Calculated properties

Calculations on the Mo/Mo via interface, bcc (110) on both sides, with 12.5 Si atoms/nm² at the interface (layers listed bottom to top, close-packed directions aligned) with r²SCAN (remark: an idealized interface; a lower structure may exist) yield a mean Bader charge of the interlayer's Si atoms of -0.49 e and a shortest Si–Mo interatomic distance of 2.53 Å.
Calculations on the hcp Ru(0001) / 7 Si atoms per nm² / hcp Ru(0001) junction (listed from the bottom up, close-packed rows parallel) with r²SCAN (remark: an idealized interface; a lower structure may exist) yield a mean Bader charge of the interlayer's Si atoms of 0.40 e and a shortest Si–Ru interatomic distance of 2.52 Å.
With r²SCAN, we obtain for CsCl-type NiAl(110) with 6.9 Si/nm² at its interface with another CsCl-type NiAl(110) (layers listed bottom to top, close-packed directions aligned) (remark: an idealized interface; a lower structure may exist) a mean Bader charge of the interlayer's Si atoms of -0.05 e, a shortest Si–Al interatomic distance of 2.68 Å and a shortest Si–Ni interatomic distance of 2.32 Å.